Simulation summary

| Compound | Space group | Case | Theory | Remark | Mean free path below which phonons carry 50% of the heat [nm] |
|---|---|---|---|---|---|
| ZnInGaO₄ | R3m | W dopant on a Zn site (W_Zn), ordered host, 1×10²⁰ defects per cm³ in charge state +4, at 300 K, within the RTA, excluding free-carrier scattering | HSE06 (partly with r2SCAN force constants) + T-matrix and Boltzmann transport | the same calculation in r2SCAN missed its lab check on dopants that give free carriers; the defect's scattering is probably a little low; the real, disordered material conducts heat much less well | 340 |